Computed values

Calculations on Sr2Ag2SeSF2 (P4mm) with r2SCAN+rVV10 yield an E_form of -2.29 eV/atom. With r2SCAN+rVV10, we obtain for monoclinic K3Na3Bi7Te14 (Pm) an E_form of -0.62 eV/atom.